First-principles data

clean Si(001)-(2×1) with a subsurface Ga atom under the reaction site, reaction PH3(g) → PH2* + H* (dissociative adsorption) at the two atoms of one dimer (bare Si and bare Si), 2.36 nm² supercell by rev-vdW-DF2//r2SCAN+rVV10 (remark: not checked against measurements) → reaction energy (from the separated reactants to the product) -2.06 eV
monoclinic HfO₂ (space group #14), Au interstitial defect, charge +2, spin 1/2, about Ci symmetry, nucleus: O with 1 Au at 2.10 Å and 3 Hf at 2.18 to 2.21 Å, 2.1 Å from the atom with the most spin, mean of 2 alike by r2SCAN on HSE06 geometries (remark: this charge is never the stable one; in a test radical the isotropic part was over 25% off the all-electron value) → isotropic ¹⁷O hyperfine coupling a -57.4 MHz, axial ¹⁷O hyperfine coupling b (A∥ = a + 2b) -23.9 MHz
Hf(NEtMe)4 adsorbed on α-cristobalite SiO2(101) with 4.9 single silanols per nm², coverage 0.61 per nm², intact by RPBE-D3//r2SCAN+rVV10 (remark: the same calculation in r2SCAN+rVV10 missed its lab check; at best metastable, as a reacted form is lower in r2SCAN+rVV10) → adsorption energy (negative if bound) -1.01 eV
amorphous In-Ga-Zn oxide (In:Ga:Zn = 5:1:3), Zn atom (bonded to 5 O; 3.98 Å from the defect) at an O vacancy holding two H (charge +2; as one H on metal and a hydroxyl; the missing O was bonded to 3 In and 1 Zn; nearest metals In at 2.0 Å, In at 2.5 Å, In at 2.6 Å, Zn at 2.6 Å and In at 3.6 Å) by LAK on r2SCAN geometries (remark: such values missed their lab check; a learned potential made the glass) → quadrupole coupling C_Q of ⁶⁷Zn 13.8 MHz
germanium (100)-(2×1) with a single chlorine on each dimer atom, etch step (*Ge)2(*GeCl)GeCl + Cl2(g) → (*Ge)2GeCl2 + *GeCl2 (Cl2 breaking the Ge-Ge dimer bond), 1.28 nm² supercell by r2SCAN+rVV10 (remark: not checked against measurements) → adsorption energy before reaction (negative if bound) -0.18 eV, reaction energy (from the separated reactants to the product) -1.74 eV
gas-phase dissociative ionization e⁻ + PH2(OiPr) → PH2⁺ + OiPr + 2 e⁻ by PBE0-D3(BJ)//ωB97X-D3(BJ) (remark: not checked against measurements) → thermochemical threshold energy at 0 K 13.22 eV
bare W(110) surface, reaction Mo(NMe2)4 → Mo(NMe2)3* + NMe2* (Mo(NMe2)4 = tetrakis(dimethylamido)molybdenum) at a full inhibitor layer of butanethiol (bound by BuSH → C4H9* + S* + ½ H2; 2.7 per nm²), surface cell area 1.48 nm², p = 10 Pa by transition-state theory on rev-vdW-DF2//r2SCAN+rVV10 (remark: not checked against measurements; an unconfirmed saddle; the inhibitors move aside, over an unknown barrier; the product can fall back, so it assumes a further step that takes 1 s; with estimated vibrations) → log10 of the net rate per site in s⁻¹, ignoring competing reactions (150 °C) -16.1, log10 of the net rate per site in s⁻¹, ignoring competing reactions (250 °C) -14.5, log10 of the net rate per site in s⁻¹, ignoring competing reactions (350 °C) -14.7
an O vacancy with added F near the interface of amorphous Al2O3 on bixbyite In2O3(001), 7.3 Å into the bixbyite In2O3 from interface 1 by r2SCAN meta-GGA (remark: one site in one model; shallow levels aren't counted) → stable charge across the gap of bixbyite In2O3 1 e
CH₃N(C)CCHN(CH₂)CH₂* → CH₂N(CH₂)CHC* + CH₃NC* on Ni-terminated δ-Ni₂Si(100) (lattice parameters b < a < c) by harmonic transition-state theory on RPBE//rev-vdW-DF2 → log10 of the forward rate constant in s⁻¹ (200 °C) 4.5, log10 of the forward rate constant in s⁻¹ (300 °C) 6.1, log10 of the forward rate constant in s⁻¹ (400 °C) 7.3, log10 of the backward rate constant in s⁻¹ (300 °C, per site at unit coverages) 1.1
cubic In₂O₃, complex of N on the O site and N on the O site, charge +1, spin 1/2, about C2 symmetry, nucleus: In with 5 O at 2.11 to 2.24 Å and 1 N at 2.30 Å, 2.3 Å from the atom with the most spin, mean of 2 alike by r2SCAN on HSE06 geometries (remark: rough, as it's sensitive to the k-mesh; the isotropic part lacks core polarization) → isotropic ¹¹⁵In hyperfine coupling a -52.3 MHz, axial ¹¹⁵In hyperfine coupling b (A∥ = a + 2b) 4.23 MHz
gaseous Sb(vinyl)2, name: divinylantimony by ωB97M-V without VV10//ωB97X-D3(BJ) (remark: not checked against measurements) → mean static electronic polarizability 14.8 Å³
(0001) face of beta-Si₃N₄ carrying 6.0 OH and 6.0 NH groups per square nanometer, etch step (*N)2(*NH)SiF + HF(g) + HF(g) → (*N)(*NH)SiF2 + *NH + HF(g) (HF breaking the Si-N back bond (to *N), with a second HF as the proton's relay), cell area 1.50 nm² by transition-state theory on r2SCAN+rVV10 (remark: this method missed its lab check on barriers; the surface is metastable, as it has a lower form) → log10 of the rate constant of crossing the barrier in s⁻¹ (from the adsorbed state, 25 °C) -5.1, log10 of the rate constant of crossing the barrier in s⁻¹ (from the adsorbed state, 250 °C) 2.2, log10 of the rate constant of crossing the barrier in s⁻¹ (from the adsorbed state, 600 °C) 6.0
splitting of surface-bound Ta(HF)(NH)F into surface-bound Ta(NH)F and HF on the nitrogen-terminated (101̄1) face of the epsilon phase of TaN by optB88-vdW//rev-vdW-DF2 (remark: the same calculation in rev-vdW-DF2 missed its lab check; freeing the products takes more than this barrier; a reactant or product has no intact minimum) → activation barrier from the adsorbed reactant 0.36 eV
H/GaN(0001), with the reaction site excluded from the H coverage, reaction CH3* + H* → CH2* + H2(g) (elimination from an adsorbed fragment; the group's H leaves with the other site's H) at two neighbouring top atoms (Ga-CH3 and Ga-H), 0.75 ML H coverage, 1.05 nm² surface cell by r2SCAN+rVV10 (remark: not checked against measurements) → reaction energy (to the separated products) 1.97 eV, reaction energy (to the separated products, at the best site found) 1.85 eV, reaction energy (to the adsorbed products, before desorption) 1.86 eV, desorption energy of the gaseous product 0.12 eV
ZrBeSi (space group P63/mmc), r2SCAN structure by DFT (PBEsol) → product ρλ of resistivity and mean free path (constant mean free path, along a) 42.8 ×10⁻¹⁶ Ω m², product ρλ of resistivity and mean free path (constant mean free path, along c) 38.5 ×10⁻¹⁶ Ω m², product ρλ of resistivity and mean free path (constant mean free path, from the conductivity's mean over directions) 41.3 ×10⁻¹⁶ Ω m²
reaction NiCp(NO)(g) + 3 SiH2I2(g) → NiSi2(s) + SiI2(g) + 2 C2H2(g) + CO(g) + NH3(g) + 4 HI(g) by r2SCAN+rVV10//rev-vdW-DF2 (remark: this method missed its lab check, putting depositions too far uphill) → electronic reaction energy 5.46 eV, reaction free energy with each gas at 1 bar (200 °C) 1.74 eV, reaction free energy with each gas at 1 bar (300 °C) 1.02 eV, reaction free energy with each gas at 1 bar (400 °C) 0.30 eV
bare Ru(0001) surface, reaction Ru(tmm)(CO)3 → Ru(tmm)(CO)3* (between the inhibitors; Ru(tmm)(CO)3 = tricarbonyl(trimethylenemethane)ruthenium) at a full inhibitor layer of acetylacetone (enol) (bound by Hacac → C5H7O2* + ½ H2; 2.5 per nm²), less one molecule per cell,, surface cell area 1.57 nm², p = 10 Pa by transition-state theory on rev-vdW-DF2//r2SCAN+rVV10 (remark: not checked against measurements; from a constrained structure, not a true saddle; the top may be a constrained point on the way into the layer; with estimated vibrations) → log10 of the rate constant of the reaction from the adsorbed state in s⁻¹ (250 °C) 10.6
tetragonal (P42/nmc) Hf₀.₅Zr₀.₅O₂ doped with 37.5 at.% Sn (cation basis), fully relaxed Sn₁₂Hf₁₀Zr₁₀O₆₄ supercell, one special quasi-random structure by r2SCAN+rVV10 (remark: the tetragonal cell is distorted, and is tetragonal only on average) → effective coordination number of Sn 5.7, mean bond length of Sn 2.062 Å, effective coordination number of Hf 5.9, mean bond length of Hf 2.106 Å, effective coordination number of Zr 6.2, mean bond length of Zr 2.137 Å
amorphous In-Ga-Zn oxide (In:Ga:Zn = 1:1:2), O atom (bonded to 2 In, 1 Ga and 1 Zn; 3.18 Å from the defect) at an O vacancy holding two H (charge 0; as two H on metals; the missing O was bonded to 2 In and 2 Zn; nearest metals Zn at 2.1 Å, Zn at 2.2 Å, In at 2.2 Å, In at 2.5 Å and Zn at 3.5 Å) by HSE06 on r2SCAN geometries (remark: such values missed their lab check; a learned potential made the glass) → quadrupole coupling C_Q of ¹⁷O -1.77 MHz
NH* dissociation to H* and N* on the Ni/Si-terminated NiSi(111) surface by optB88-vdW//rev-vdW-DF2 (remark: the same calculation in rev-vdW-DF2 missed its lab check) → activation barrier from the adsorbed reactant 1.47 eV
BH(OH₂) → B(OH₂) + H (gas phase) by PBE0-D3(BJ)//ωB97X-D3(BJ) (remark: not checked against measurements; a structure keeps a stray imaginary mode; the neutral has a lower form) → bond dissociation energy at 0 K 3.47 eV
the reaction SiHF2* → SiHF* + F* on Si-terminated TaSi2(10-12) by rev-vdW-DF2 (remark: not checked against measurements; the surface itself rearranges) → reaction energy (each species adsorbed separately) -0.02 eV
gas-phase dissociation iPr → CMe2 + H, parent molecule: isopropyl radical by B2GP-PLYP-D3(BJ)//ωB97X-D3(BJ) (remark: not checked against measurements; a ground state's spin is unsure) → bond dissociation energy at 0 K 4.43 eV
Cu₂O(100) model of the Cu native oxide, with 5.6 bridging OH sites per nm², reaction O-H* + Hf(NMe2)4 → O-Hf(NMe2)3* + HNMe2 (Hf(NMe2)4 = tetrakis(dimethylamido)hafnium) at a full inhibitor layer of 3-hexyne (bound by hexyne + H* → C6H11*; 2.8 per nm²), surface cell area 1.43 nm², p = 10 Pa by transition-state theory on rev-vdW-DF2//r2SCAN+rVV10 (remark: not checked against measurements; with estimated vibrations) → Arrhenius activation energy of the reaction from the adsorbed state (250 °C) 2.14 eV, log10 of the rate constant of the reaction from the adsorbed state in s⁻¹ (250 °C) -10.7, log10 of the reverse rate constant in s⁻¹ (250 °C) 13.0, log10 of the reaction probability per collision (250 °C) -26.1